Simulation summary

With r²SCAN ΔSCF on r²SCAN+rVV10 geometries, we obtain for an S atom (bonded to 2 Si and Ti of the surface) of reacted SF4 (split into S (on Si and Ti), 3 × F (on Ti) and F (on Si and Ti)) on bare C54-phase TiSi2(001) (adsorbed at an areal density of 0.64/nm²) (remark: its lab check passed, but had no case like this; the thin slab distorts; the surface is metastable, as it has a lower form; other products may be lower) a S 2p3/2 binding energy (referenced to the Fermi level, calibrated to one measured line) of 162.14 eV.
With HSE06 ΔSCF, we obtain for an added S atom (bonded to 3 O at 1.51 to 1.61 Å; 2.3 Å into the amorphous InGaZnO4 from the interface) at an O vacancy with added S (charge +6; 2.3 Å into the amorphous InGaZnO4 from the interface) in a stack of amorphous Al2O3 film on amorphous InGaZnO4 (remark: atoms' shifts narrowly missed their lab check; one small model of the interface; includes a wider rearrangement of the stack; an unsure alignment; atoms move off their sites; the passivant doesn't stay bonded at the defect) a S 2p3/2 core-electron binding energy (CEBE) relative to E_v of amorphous InGaZnO4, after one-point calibration to experiment of 166.67 eV.
With RPBE ΔSCF on r²SCAN+rVV10 geometries, we obtain for an S atom (bonded to H and C, and to 2 Co of the surface) of intact adsorbed PhSH on bare Co(0001) (coverage 1.19 per nm²) (remark: its lab check passed, but had no case like this; at best metastable, as a reacted form is lower) a S 2p3/2 binding energy (referenced to the Fermi level, calibrated to one measured line) of 163.94 eV.
Calculations on an S atom (in CH3S; bonded to C, and to 3 Rh of the surface) of reacted MeSH (split into CH3S (on Rh) and H (on Rh)) on pristine Rh(111) (adsorbed at an areal density of 1.01/nm²) with RPBE ΔSCF on r²SCAN+rVV10 geometries (remark: its lab check passed, but had no case like this; other products may be lower) yield a S 2p3/2 binding energy (referenced to the Fermi level, calibrated to one measured line) of 163.00 eV.
With r²SCAN ΔSCF on HSE06 geometries, we obtain for an added S atom (bonded to 3 O at 1.50 to 1.51 Å and 1 In at 2.68 Å; 2.2 Å into the amorphous HfO2 from the interface) at an O vacancy with added S (charge +6; 2.2 Å into the amorphous HfO2 from the interface) in a stack of amorphous HfO2 film on amorphous In2O3 (remark: atoms' shifts narrowly missed their lab check; one small model of the interface; includes a wider rearrangement of the stack) a S 2p3/2 core-electron binding energy (CEBE) relative to E_v of amorphous In2O3, after one-point calibration to experiment of 166.84 eV.